DFT results

Compound & Space group & Case & Method & Remark & Defect formation enthalpy ΔH$_f$ [eV] \\
\hline
AuGaSe$_2$ & P4$_2$/m & neutral antisite Au on the Se sublattice, 32-atom cell, from the pure elements & r2SCAN+D3(BJ) & - & 2.5 \\
ordered Mg$_{0.25}$Cd$_{0.5}$Hg$_{0.25}$S & P3m1 & neutral antisite S on the Hg sublattice, 32-atom cell, from the pure elements & PET-OMat-S (machine-learned potential) & - & 1.5 \\
CaLaY$_2$Ru & P4/mmm & neutral missing La atom, 30-atom cell, from the pure elements & HSE06 & doubtful: it includes the strain energy of another functional's geometry & 2.4 \\
Ti$_2$Ga & I4/mmm & neutral missing Ga atom, 27-atom cell, Ga-rich & PET-OMat-S (machine-learned potential) & - & 2.0 \\
GaAlNAs & P222$_1$ & neutral missing As atom, 32-atom cell, from the pure elements & r2SCAN & - & 0.1 \\
Ga$_2$AlBAs$_4$ & R3m & neutral missing B atom, 72-atom cell, from the pure elements & PBEsol+D3(BJ) & doubtful: it includes the strain energy of another functional's geometry & 0.3 \\
Mg2Ru2P & C2/m & neutral H interstitial, 30-atom cell, from the pure elements & HSE06 & doubtful: it includes the strain energy of another functional's geometry & 0.3 \\
K$_2$FeO$_6$I & Fm$\bar{3}$m & neutral missing O atom, 40-atom cell, from the pure elements & LDA & not the ground state; doubtful: it includes the strain energy of another functional's geometry & 0.2 \\